Relaxed structures from a DFT study of interstitial O near the interface of ZrO2/SiO2 on Si(001)

They can include metastable forms and reference structures, such as a clean host or a free molecule. Learned potentials proposed many of the starting structures, and made any amorphous part.

A periodic cell (H4O131Si122Zr33, charge -2), relaxed in r2SCAN:
290
Lattice="10.8885 0 0 0 10.8885 0 1.0815 -0.3679 38.1182" pbc="T T T"
O 2.884 2.719 0.152
O 8.345 8.102 0.21
Si 4.062 3.845 0.307
Si 9.486 9.261 0.294
Si 1.622 1.724 0.442
Si 2.027 7.037 0.404
Si 4.129 9.372 0.448
Si 7.225 6.965 0.525
Si 7.537 1.789 0.593
Si 9.21 3.568 0.633
Si 2.855 0.041 1.641
Si 0.269 8.139 1.571
Si 8.509 0.011 1.744
Si 5.702 2.772 1.678
Si 3.057 5.452 1.745
Si 8.336 5.377 1.822
Si 5.661 8.186 1.776
Si 0.133 2.754 1.881
Si 4.301 1.368 3.007
Si 9.812 6.785 3.03
Si 1.559 9.521 3.031
Si 1.592 4.147 3.102
Si 7.063 9.564 3.082
Si 9.814 1.284 3.224
Si 6.957 4.094 3.187
Si 4.37 6.791 3.161
Si 5.659 0.019 4.42
Si 2.959 2.728 4.412
Si 2.942 8.179 4.421
Si 8.434 8.158 4.406
Si 8.379 2.697 4.473
Si 0.246 5.48 4.474
Si 0.286 10.827 4.529
Si 5.676 5.455 4.568
Si 1.638 1.361 5.828
Si 7.012 1.355 5.82
Si 4.284 4.07 5.841
Si 9.766 4.08 5.811
Si 1.599 6.836 5.822
Si 7.088 6.826 5.843
Si 4.315 9.533 5.803
Si 9.766 9.488 5.836
Si 2.983 0.008 7.204
Si 8.393 -0.01 7.157
Si 0.244 2.715 7.175
Si 5.668 2.718 7.184
Si 8.428 5.441 7.201
Si 2.943 5.462 7.176
Si 0.237 8.15 7.209
Si 5.692 8.181 7.18
Si 9.749 1.348 8.529
Si 1.594 4.104 8.534
Si 7.038 4.073 8.537
Si 4.325 6.8 8.542
Si 1.6 9.522 8.548
Si 7.058 9.539 8.547
Si 4.345 1.368 8.576
Si 9.773 6.798 8.586
Si 5.729 0.013 9.924
Si 11.09 -0.034 9.892
Si 8.381 2.699 9.904
Si 2.979 2.772 9.889
Si 5.693 5.438 9.904
Si 11.128 5.427 9.931
Si 2.979 8.173 9.911
Si 8.4 8.177 9.927
Si 1.576 1.386 11.143
Si 7.073 1.339 11.344
Si 4.365 4.09 11.308
Si 9.73 4.063 11.254
Si 1.612 6.806 11.27
Si 7.03 6.811 11.273
Si 4.387 9.522 11.26
Si 9.729 9.531 11.337
Si 2.994 0.083 12.454
Si 11.046 2.614 12.537
Si 8.377 5.442 12.618
Si 3.022 5.508 12.633
Si 11.125 8.146 12.645
Si 5.727 2.724 12.704
Si 5.712 8.16 12.699
Si 8.412 0.005 12.784
Si 1.583 4.035 13.711
Si 1.664 9.622 13.786
Si 4.315 1.314 13.985
Si 9.755 6.768 14.019
Si 9.687 1.462 14.12
Si 7.072 4.11 14.066
Si 4.287 6.883 14.123
Si 7.047 9.494 14.184
Si 2.639 2.515 15.11
Si 11.048 5.159 15.135
Si 0.51 0.221 15.176
Si 3.288 8.765 15.233
Si 5.122 10.383 15.274
Si 5.899 5.697 15.382
Si 8.231 7.839 15.508
O 1.603 1.363 15.625
Si 8.615 3.227 15.656
O 10.133 3.954 15.751
O 6.979 6.85 15.804
H 0.982 5.857 16.157
O 3.023 3.336 16.46
O 11.203 10.243 16.573
H 5.386 -0.084 16.68
O 8.328 1.926 16.669
O 2.494 8.633 16.702
O 7.869 4.199 16.834
O 5.157 5.255 16.758
O 8.902 8.102 16.998
Si 1.287 9.359 17.53
Si 7.807 2.874 17.964
Si 2.548 3.412 18.005
O 10.06 5.925 18.005
O 1.027 3.965 18.142
O 6.135 3.172 18.232
Si 5.267 4.509 18.182
Si 9.8 7.501 18.214
O 11.228 8.264 18.257
O 2.663 1.923 18.62
O 3.716 4.306 18.7
Si 10.471 4.507 18.698
O 1.995 10.254 18.688
O 9.234 3.47 18.805
O 7.641 1.582 19.055
O 5.981 5.501 19.287
Si 2.057 0.75 19.516
O 9.039 7.729 19.672
O 11.432 1.208 19.911
O 6.646 10.159 20.043
Si 7.553 0.637 20.285
O 10.804 4.899 20.259
O 9.097 0.2 20.65
Si 6.342 5.199 20.82
O 2.927 0.562 20.876
Si 10.399 1.004 21.105
O 7.798 4.671 21.281
Si 9.225 8.001 21.256
Zr 5.975 8.839 21.305
O 5.276 4.144 21.482
O 6.264 6.675 21.524
O 10.379 8.986 21.634
O 7.043 1.273 21.701
O 3.258 5.76 21.744
Zr 9.76 4.465 21.786
O 10.064 2.406 21.934
O 4.123 8.255 22.005
O 7.843 8.545 22.036
O 2.835 3.147 22.197
Si 3.89 4.355 22.241
O 9.4 6.621 22.161
O 1.533 7.662 22.255
O 11.131 0.304 22.392
Si 3.01 7.175 22.465
O 5.348 10.31 22.623
Zr 3.146 1.017 22.777
O 11.296 4.793 23.195
Zr 0.686 9.235 23.191
Zr 7.564 6.559 23.288
O 2.585 9.96 23.379
Zr 6.58 0.87 23.565
O 4.872 1.956 23.663
O 1.642 1.808 23.852
O 3.864 4.568 23.908
O 6.455 4.974 23.938
Zr 10.448 1.549 24.009
O 8.859 4.843 23.998
O 8.428 1.983 24.086
O 3.327 7.176 24.137
O 5.885 7.578 24.114
Zr 1.858 3.829 24.221
Zr 4.452 9.178 24.193
Zr 10.408 6.033 24.757
O 8.669 7.416 24.816
O 11.44 7.852 24.778
O 10.639 10.617 24.827
O 6.256 10.13 24.942
Zr 7.542 3.611 25.128
Zr 5.031 5.926 25.086
O 3.743 0.3 25.2
O 10.989 3.076 25.34
O 1.359 5.475 25.536
O 6.586 1.674 25.623
Zr 4.537 2.204 25.802
O 2.716 3.037 26.004
O 5.601 4.008 26.082
Zr 2.125 7.301 26.114
O 3.725 8.732 26.124
O 6.677 6.281 26.462
O 3.742 6.002 26.636
O 8.602 9.756 26.594
O 9.77 6.005 26.665
Zr 6.81 -0.221 26.821
Zr 8.293 7.575 26.823
Zr 10.522 10.399 26.89
O 1.486 0.777 27.005
O 8.006 3.742 27.05
O 1.302 9.125 27.002
Zr 3.059 10.451 27.012
O 9.935 1.449 27.157
Zr 0.945 2.727 27.228
O 4.729 0.894 27.476
O 6.467 8.853 27.686
Zr 6.499 4.9 28.019
O 9.993 7.964 28.096
O 1.849 6.835 28.183
O 7.283 1.121 28.312
O 10.405 3.93 28.319
Zr 8.906 2.482 28.543
O 2.249 3.754 28.456
O 4.9 3.67 28.628
Zr 3.357 5.465 28.633
O 8.04 6.177 28.671
Zr 9.978 5.889 28.842
O 5.205 6.398 28.997
O 2.838 9.631 29.006
O 10.624 10.337 29.026
Zr 0.849 8.523 29.118
Zr 5.61 1.852 29.351
O 0.874 1.88 29.539
Zr 5.784 8.336 29.532
O 7.303 3.448 29.567
O 5.414 10.503 29.849
O 3.712 1.491 30.038
O 11.031 6.985 30.272
Zr 2.343 2.961 30.363
O 9.238 1.843 30.461
O 2.855 5.118 30.535
O 7.399 8.216 30.55
Zr 3.585 10.344 30.688
Zr 10.887 0.484 30.761
O 9.56 4.631 30.927
O 0.991 9.381 31.047
O 4.448 8.479 31.096
O 5.855 2.477 31.43
Zr 7.928 3.237 31.573
O 1.952 0.884 31.801
O 1.064 3.675 31.877
Si 7.71 8.415 32.122
O 3.536 3.394 32.237
Si 10.586 4.501 32.155
O 7.081 4.943 32.261
Zr 11.175 7.902 32.323
O 9.175 7.874 32.403
O 9.879 0.055 32.477
O 2.425 7.221 32.451
O 7.444 9.96 32.51
Si 4.845 2.596 32.702
Zr 2.53 5.184 32.653
O 7.83 1.709 32.84
O 11.232 5.833 32.792
O 3.193 9.847 32.907
O 6.524 7.59 32.956
Si 8.409 0.237 33.124
O 4.261 1.126 33.098
Si 2.746 0.49 33.184
O 4.749 5.941 33.176
Zr 4.087 7.973 33.172
O 9.783 3.606 33.286
Si 6.395 5.94 33.295
O 5.455 3.308 34.042
O 11.206 8.723 34.142
O 1.927 0.789 34.511
O 2.425 5.207 34.623
O 8.268 0.058 34.749
O 7.21 5.83 34.706
Si 10 3.443 34.937
O 3.414 7.615 35.031
O 11.524 2.888 35.287
O 9.264 7.467 35.443
O 3.499 2.543 35.528
O 8.806 2.505 35.459
O 9.652 4.912 35.506
Si 1.97 1.955 35.648
Si 5.128 2.795 35.572
Si 10.759 8.141 35.573
O 6.214 1.566 35.721
Si 8.498 6.058 35.683
Si 2.44 6.453 35.655
Si 7.828 1.239 35.763
O 11.822 6.979 35.943
O 5.459 3.8 36.815
O 10.817 9.225 36.81
O 1.889 1.257 37.107
O 2.874 5.879 37.112
O 7.871 5.997 37.179
O 8.177 0.776 37.26
H 10.774 3.619 37.42
H 5.859 9.573 37.352
O 4.132 7.867 38.078

A periodic cell (H4O131Si122Zr33, charge +1, net moment 1 μB), relaxed in r2SCAN:
290
Lattice="10.8885 0 0 0 10.8885 0 1.0815 -0.3679 38.1182" pbc="T T T"
O 2.858 2.758 0.182
O 8.323 8.137 0.236
Si 4.045 3.874 0.277
Si 9.471 9.287 0.265
Si 1.601 1.75 0.42
Si 2.014 7.056 0.378
Si 4.111 9.404 0.408
Si 7.21 6.985 0.497
Si 7.528 1.816 0.561
Si 9.2 3.601 0.598
Si 2.841 0.07 1.62
Si 0.254 8.165 1.556
Si 8.496 0.043 1.727
Si 5.689 2.799 1.658
Si 3.046 5.48 1.736
Si 5.642 8.217 1.746
Si 8.326 5.4 1.804
Si 0.109 2.786 1.865
Si 4.283 1.4 2.975
Si 9.794 6.815 3.001
Si 1.54 9.553 2.999
Si 7.042 9.596 3.045
Si 1.572 4.178 3.071
Si 4.351 6.832 3.132
Si 9.792 1.318 3.201
Si 6.936 4.125 3.158
Si 5.639 0.051 4.394
Si 8.355 2.73 4.45
Si 2.94 2.759 4.386
Si 2.919 8.215 4.398
Si 8.411 8.19 4.378
Si 0.267 -0.03 4.501
Si 0.225 5.511 4.451
Si 5.655 5.49 4.537
Si 1.612 1.395 5.792
Si 6.987 1.391 5.788
Si 4.261 4.109 5.804
Si 9.739 4.114 5.776
Si 1.574 6.872 5.791
Si 7.06 6.863 5.804
Si 9.742 9.525 5.799
Si 4.29 9.57 5.769
Si 8.37 0.026 7.124
Si 0.216 2.749 7.139
Si 5.641 2.76 7.15
Si 2.92 5.498 7.144
Si 5.664 8.214 7.147
Si 2.955 0.043 7.172
Si 8.399 5.477 7.162
Si 0.21 8.188 7.178
Si 4.311 1.409 8.53
Si 9.722 1.386 8.492
Si 1.562 4.141 8.486
Si 7.011 4.116 8.499
Si 4.295 6.838 8.507
Si 9.738 6.84 8.539
Si 1.57 9.563 8.516
Si 7.029 9.577 8.5
Si 2.938 2.807 9.844
Si 5.693 0.047 9.869
Si 11.058 0.007 9.864
Si 8.355 2.745 9.863
Si 5.665 5.48 9.871
Si 11.103 5.471 9.88
Si 2.948 8.211 9.882
Si 8.366 8.214 9.882
Si 1.546 1.421 11.115
Si 4.31 4.136 11.249
Si 9.702 4.121 11.2
Si 1.556 6.862 11.227
Si 6.988 6.871 11.232
Si 4.354 9.568 11.215
Si 7.027 1.385 11.271
Si 9.696 9.564 11.292
Si 2.96 0.112 12.432
Si 11.049 2.709 12.499
Si 5.628 2.714 12.628
Si 2.977 5.549 12.591
Si 8.371 5.525 12.56
Si 11.069 8.176 12.631
Si 8.326 0.025 12.71
Si 5.69 8.222 12.677
Si 1.577 4.09 13.721
Si 1.646 9.622 13.753
Si 6.997 4.145 13.866
Si 4.266 1.329 13.976
Si 9.767 1.365 13.966
Si 9.707 6.816 14.028
Si 4.191 6.992 14.009
Si 7.014 9.563 14.17
Si 2.626 2.556 15.118
Si 11.035 5.22 15.126
Si 0.535 0.227 15.221
Si 3.271 8.793 15.27
Si 5.096 10.426 15.288
Si 8.198 7.933 15.517
O 1.568 1.414 15.628
Si 8.505 3.599 15.631
O 10.1 3.96 15.674
O 6.787 7.096 15.677
Si 6.496 5.498 15.778
H 0.926 5.882 16.196
O 7.881 4.915 16.45
O 3.038 3.351 16.466
O 8.129 2.326 16.577
O 11.187 10.257 16.59
H 5.369 -0.019 16.684
O 2.45 8.634 16.696
O 5.279 5.263 16.82
O 8.858 8.049 17.018
Si 1.261 9.357 17.57
Si 2.565 3.377 18.021
O 1.044 3.954 18.132
O 10.072 5.902 18.051
Si 7.852 2.669 18.157
O 11.19 8.256 18.247
O 6.369 3.335 18.263
Si 5.311 4.56 18.287
Si 9.769 7.478 18.258
O 2.665 1.883 18.604
O 9.213 3.464 18.616
O 3.776 4.229 18.709
Si 10.498 4.484 18.735
O 1.982 10.246 18.701
O 7.641 1.316 18.971
O 5.945 5.551 19.396
Si 2.073 0.733 19.561
O 9.008 7.713 19.692
O 11.452 1.21 19.94
O 6.689 10.01 20.044
Si 7.586 0.459 20.328
O 10.758 4.742 20.296
O 9.161 0.144 20.613
O 2.959 0.536 20.89
Si 6.406 5.147 20.904
Si 10.432 0.962 21.151
O 7.855 4.495 21.15
Si 9.22 7.964 21.292
Zr 5.993 8.751 21.388
O 5.32 4.091 21.522
O 6.39 6.611 21.614
O 10.419 8.907 21.627
O 7.073 1.188 21.669
O 3.293 5.695 21.768
Zr 9.748 4.417 21.911
O 10.069 2.356 21.96
O 4.141 8.176 21.971
O 9.35 6.558 22.143
O 7.885 8.554 22.113
O 2.874 3.09 22.221
Si 3.927 4.298 22.284
O 1.555 7.593 22.271
O 11.139 0.24 22.421
Si 3.034 7.113 22.484
O 5.365 10.262 22.642
Zr 3.173 0.971 22.824
O 11.331 4.773 23.233
Zr 0.709 9.163 23.213
Zr 7.617 6.603 23.432
O 2.603 9.897 23.373
Zr 6.61 0.826 23.589
O 4.911 1.913 23.667
O 1.653 1.76 23.863
O 3.895 4.516 23.942
O 6.497 4.97 23.943
O 8.891 4.833 24.027
Zr 10.467 1.488 24.067
O 8.444 1.954 24.078
O 5.909 7.586 24.142
O 3.368 7.137 24.151
Zr 4.457 9.161 24.237
Zr 1.882 3.782 24.254
O 11.493 7.785 24.801
O 10.658 10.551 24.846
Zr 10.458 5.976 24.853
O 8.765 7.427 24.889
O 6.273 10.116 24.957
Zr 5.055 5.892 25.104
O 3.748 0.267 25.182
Zr 7.551 3.576 25.152
O 11.007 3.049 25.353
O 6.613 1.642 25.631
O 1.411 5.42 25.592
Zr 4.563 2.172 25.82
O 2.738 2.985 26.02
O 5.622 3.973 26.075
Zr 2.167 7.267 26.153
O 3.751 8.71 26.152
O 6.729 6.238 26.452
O 8.615 9.734 26.629
O 3.79 5.977 26.659
O 9.803 5.957 26.731
Zr 6.821 -0.259 26.855
Zr 8.32 7.561 26.898
Zr 10.536 10.367 26.925
O 1.493 0.746 27.007
O 1.318 9.09 27.016
Zr 3.061 10.429 27.032
O 9.945 1.421 27.149
O 8.029 3.711 27.059
Zr 0.962 2.699 27.262
O 4.743 0.857 27.472
O 6.497 8.8 27.696
Zr 6.526 4.877 28.036
O 10.01 7.935 28.134
O 1.897 6.816 28.209
O 7.295 1.091 28.323
O 10.42 3.891 28.348
O 2.272 3.724 28.472
Zr 8.923 2.442 28.556
O 4.924 3.638 28.618
Zr 3.389 5.429 28.659
O 8.052 6.159 28.698
Zr 9.989 5.843 28.898
O 5.237 6.361 29.013
O 2.844 9.621 29.013
O 10.639 10.31 29.042
Zr 0.875 8.493 29.139
Zr 5.625 1.83 29.362
O 0.888 1.847 29.536
O 7.323 3.424 29.57
Zr 5.801 8.305 29.551
O 5.427 10.471 29.842
O 3.731 1.469 30.045
O 11.063 6.952 30.295
Zr 2.349 2.928 30.38
O 9.254 1.823 30.477
O 2.874 5.086 30.551
O 7.421 8.199 30.558
Zr 3.603 10.323 30.694
Zr 10.901 0.458 30.777
O 9.571 4.626 30.928
O 4.454 8.452 31.099
O 1.005 9.359 31.059
O 5.865 2.458 31.431
Zr 7.938 3.216 31.582
O 1.966 0.868 31.805
O 1.066 3.656 31.883
Si 7.722 8.395 32.133
O 3.536 3.364 32.25
Si 10.594 4.49 32.159
O 7.085 4.922 32.259
Zr 11.185 7.879 32.328
O 9.185 7.849 32.421
O 9.887 0.035 32.489
O 2.433 7.199 32.46
O 7.451 9.938 32.522
Si 4.853 2.574 32.7
Zr 2.539 5.163 32.66
O 11.239 5.813 32.811
O 7.833 1.69 32.854
O 3.205 9.828 32.91
O 6.526 7.569 32.953
Si 8.414 0.217 33.128
O 4.276 1.106 33.112
Si 2.76 0.471 33.187
O 4.75 5.918 33.182
Zr 4.096 7.955 33.173
O 9.774 3.595 33.281
Si 6.396 5.92 33.288
O 5.463 3.299 34.036
O 11.226 8.715 34.144
O 1.935 0.777 34.511
O 2.417 5.191 34.637
O 7.213 5.814 34.702
O 8.27 0.045 34.758
Si 9.995 3.435 34.926
O 3.419 7.604 35.041
O 11.517 2.881 35.284
O 3.499 2.538 35.539
O 8.805 2.503 35.471
O 9.657 4.905 35.507
O 9.27 7.464 35.452
Si 1.966 1.955 35.627
Si 5.126 2.79 35.556
Si 2.436 6.447 35.646
Si 10.765 8.136 35.562
Si 7.822 1.236 35.748
O 6.21 1.566 35.736
Si 8.503 6.051 35.663
O 11.827 6.987 35.974
O 5.449 3.808 36.801
O 10.806 9.238 36.798
O 1.873 1.269 37.103
O 2.873 5.873 37.115
O 7.872 6.001 37.168
O 8.163 0.774 37.258
H 5.834 9.605 37.313
H 10.791 3.67 37.404
O 4.107 7.897 38.076

A periodic cell (H4O131Si122Zr33), relaxed in r2SCAN:
290
Lattice="10.8885 0 0 0 10.8885 0 1.0815 -0.3679 38.1182" pbc="T T T"
O 2.859 2.751 0.155
O 8.319 8.134 0.211
Si 4.043 3.872 0.289
Si 9.466 9.287 0.279
Si 1.601 1.749 0.428
Si 2.007 7.058 0.395
Si 4.103 9.399 0.416
Si 7.206 6.987 0.506
Si 7.522 1.814 0.578
Si 9.192 3.596 0.61
Si 2.835 0.068 1.617
Si 0.247 8.164 1.553
Si 8.493 0.04 1.727
Si 5.682 2.799 1.655
Si 3.042 5.478 1.73
Si 5.636 8.216 1.745
Si 8.319 5.403 1.802
Si 0.11 2.784 1.861
Si 4.278 1.398 2.979
Si 9.789 6.814 3.006
Si 1.534 9.552 3.002
Si 1.568 4.179 3.077
Si 4.347 6.827 3.133
Si 7.036 9.595 3.051
Si 9.79 1.318 3.203
Si 6.931 4.124 3.158
Si 5.633 0.05 4.389
Si 8.351 2.73 4.442
Si 2.934 2.759 4.38
Si 0.222 5.512 4.447
Si 2.915 8.212 4.39
Si 8.406 8.19 4.373
Si 0.263 -0.03 4.497
Si 5.651 5.489 4.532
Si 1.609 1.395 5.791
Si 6.983 1.391 5.786
Si 4.256 4.107 5.801
Si 9.735 4.115 5.774
Si 1.571 6.873 5.79
Si 7.056 6.86 5.803
Si 9.737 9.524 5.798
Si 4.285 9.567 5.766
Si 8.365 0.026 7.116
Si 0.21 2.748 7.132
Si 5.637 2.759 7.143
Si 2.916 5.497 7.136
Si 5.659 8.213 7.138
Si 2.951 0.042 7.164
Si 8.396 5.48 7.156
Si 0.207 8.19 7.171
Si 4.308 1.408 8.524
Si 9.719 1.383 8.489
Si 1.557 4.141 8.479
Si 7.008 4.115 8.494
Si 4.292 6.837 8.502
Si 9.736 6.84 8.535
Si 1.569 9.561 8.511
Si 7.025 9.573 8.494
Si 2.929 2.803 9.832
Si 5.688 0.043 9.858
Si 11.056 0.005 9.86
Si 8.351 2.743 9.858
Si 5.664 5.479 9.862
Si 11.098 5.473 9.868
Si 2.945 8.21 9.875
Si 8.367 8.222 9.879
Si 1.541 1.42 11.111
Si 4.301 4.136 11.234
Si 9.709 4.114 11.192
Si 1.555 6.857 11.22
Si 6.989 6.871 11.225
Si 4.353 9.566 11.21
Si 7.027 1.373 11.265
Si 9.695 9.569 11.296
Si 2.954 0.108 12.427
Si 11.04 2.697 12.503
Si 8.373 5.516 12.55
Si 5.617 2.705 12.603
Si 2.975 5.547 12.579
Si 11.067 8.172 12.624
Si 8.345 0.046 12.728
Si 5.691 8.218 12.671
Si 1.578 4.086 13.71
Si 6.988 4.13 13.835
Si 1.633 9.627 13.751
Si 4.265 1.325 13.967
Si 9.705 1.454 14.021
Si 9.715 6.802 14.024
Si 4.202 6.976 14.003
Si 7.022 9.556 14.163
Si 2.627 2.555 15.104
Si 11.05 5.215 15.127
Si 0.509 0.253 15.207
Si 3.267 8.79 15.253
Si 5.098 10.418 15.271
Si 8.206 7.919 15.504
O 1.569 1.417 15.626
Si 8.569 3.487 15.574
O 10.142 3.961 15.72
O 6.828 7.042 15.682
Si 6.537 5.442 15.761
H 0.951 5.899 16.18
O 7.905 4.812 16.41
O 3.044 3.348 16.459
O 8.153 2.274 16.599
O 11.184 10.274 16.584
H 5.361 -0.029 16.671
O 2.45 8.643 16.69
O 5.313 5.234 16.809
O 8.86 8.057 17.016
Si 1.26 9.37 17.551
Si 2.576 3.383 18.01
O 1.059 3.967 18.141
O 10.077 5.914 18.056
Si 7.871 2.67 18.153
Si 9.774 7.492 18.248
O 11.192 8.274 18.246
O 6.382 3.32 18.284
Si 5.329 4.548 18.276
O 2.668 1.894 18.61
O 9.225 3.47 18.63
O 3.791 4.228 18.703
Si 10.505 4.493 18.723
O 1.982 10.253 18.694
O 7.672 1.326 18.995
O 5.953 5.545 19.393
Si 2.072 0.737 19.551
O 9.018 7.724 19.694
O 11.45 1.21 19.94
O 6.694 10.02 20.057
Si 7.595 0.468 20.341
O 10.762 4.751 20.292
O 9.162 0.14 20.653
O 2.954 0.539 20.888
Si 6.405 5.144 20.901
Si 10.442 0.964 21.157
O 7.854 4.498 21.168
Si 9.222 7.965 21.292
Zr 5.995 8.75 21.384
O 5.318 4.091 21.525
O 6.384 6.608 21.615
O 7.071 1.197 21.679
O 10.413 8.912 21.652
O 3.292 5.697 21.772
Zr 9.757 4.421 21.9
O 10.079 2.357 21.971
O 4.143 8.178 21.98
O 9.355 6.559 22.145
O 7.882 8.546 22.114
O 2.869 3.094 22.223
Si 3.925 4.299 22.284
O 1.557 7.597 22.277
O 11.166 0.247 22.424
Si 3.035 7.115 22.489
O 5.373 10.257 22.645
Zr 3.165 0.972 22.817
O 11.333 4.775 23.237
Zr 0.713 9.168 23.222
Zr 7.617 6.596 23.426
O 2.61 9.9 23.38
Zr 6.608 0.826 23.592
O 4.905 1.908 23.668
O 1.659 1.765 23.876
O 3.896 4.515 23.944
O 6.497 4.966 23.948
O 8.892 4.834 24.032
Zr 10.471 1.493 24.069
O 8.447 1.952 24.085
O 5.91 7.581 24.147
O 3.368 7.137 24.156
Zr 4.462 9.16 24.239
Zr 1.882 3.786 24.26
O 11.493 7.789 24.808
O 10.659 10.555 24.849
Zr 10.457 5.979 24.853
O 8.761 7.425 24.888
O 6.274 10.115 24.963
Zr 5.056 5.891 25.108
O 3.751 0.265 25.194
Zr 7.554 3.576 25.155
O 11.008 3.05 25.359
O 6.611 1.643 25.632
O 1.409 5.423 25.596
Zr 4.56 2.171 25.821
O 2.739 2.99 26.028
O 5.623 3.973 26.08
Zr 2.169 7.268 26.159
O 3.752 8.71 26.157
O 6.727 6.241 26.457
O 8.616 9.735 26.632
O 3.79 5.976 26.662
O 9.803 5.961 26.732
Zr 6.822 -0.255 26.859
Zr 8.321 7.562 26.898
Zr 10.538 10.368 26.93
O 1.495 0.747 27.01
O 1.32 9.092 27.022
Zr 3.064 10.429 27.039
O 8.03 3.714 27.061
O 9.947 1.422 27.155
Zr 0.964 2.699 27.27
O 4.745 0.861 27.477
O 6.495 8.806 27.7
Zr 6.527 4.878 28.039
O 10.011 7.938 28.136
O 1.901 6.82 28.214
O 7.297 1.095 28.326
O 10.421 3.895 28.349
O 2.272 3.727 28.476
Zr 8.925 2.446 28.562
O 4.925 3.644 28.623
Zr 3.392 5.431 28.666
O 8.052 6.163 28.699
Zr 9.989 5.847 28.903
O 5.239 6.365 29.016
O 2.845 9.626 29.022
O 10.639 10.313 29.044
Zr 0.875 8.495 29.146
Zr 5.626 1.834 29.368
O 0.889 1.85 29.535
O 7.324 3.427 29.573
Zr 5.798 8.309 29.556
O 5.431 10.48 29.849
O 3.73 1.475 30.044
O 11.065 6.952 30.295
Zr 2.348 2.933 30.386
O 9.257 1.829 30.478
O 2.876 5.088 30.554
O 7.418 8.201 30.56
Zr 3.607 10.33 30.702
Zr 10.902 0.461 30.783
O 9.571 4.632 30.926
O 4.454 8.458 31.101
O 0.997 9.361 31.064
O 5.861 2.468 31.432
Zr 7.936 3.223 31.59
O 1.964 0.871 31.804
O 1.062 3.659 31.882
Si 7.72 8.395 32.135
Si 10.591 4.493 32.161
O 3.531 3.365 32.254
O 7.081 4.928 32.256
Zr 11.185 7.883 32.343
O 9.184 7.848 32.415
O 9.884 0.041 32.489
O 2.432 7.201 32.461
O 7.452 9.938 32.521
Si 4.851 2.578 32.706
Zr 2.537 5.165 32.671
O 7.827 1.689 32.844
O 11.238 5.816 32.813
O 3.199 9.831 32.909
O 6.524 7.571 32.955
Si 8.411 0.22 33.133
O 4.275 1.103 33.098
Si 2.757 0.475 33.189
O 4.748 5.921 33.183
Zr 4.092 7.956 33.185
O 9.766 3.598 33.277
Si 6.395 5.922 33.293
O 5.461 3.3 34.038
O 11.215 8.724 34.147
O 1.93 0.78 34.509
O 2.418 5.197 34.639
O 7.212 5.814 34.701
O 8.264 0.05 34.757
Si 9.99 3.438 34.93
O 3.413 7.606 35.04
O 11.515 2.883 35.271
O 9.263 7.467 35.441
O 3.495 2.541 35.522
O 8.797 2.504 35.458
O 9.653 4.91 35.499
Si 1.963 1.957 35.634
Si 5.123 2.794 35.566
Si 10.755 8.144 35.573
O 6.205 1.566 35.729
Si 8.499 6.055 35.672
Si 2.43 6.449 35.66
Si 7.818 1.238 35.759
O 11.818 6.986 35.957
O 5.446 3.812 36.803
O 10.804 9.24 36.802
O 1.871 1.27 37.101
O 2.862 5.877 37.12
O 7.866 6.003 37.169
O 8.165 0.779 37.26
H 5.828 9.599 37.319
H 10.767 3.651 37.403
O 4.101 7.894 38.067
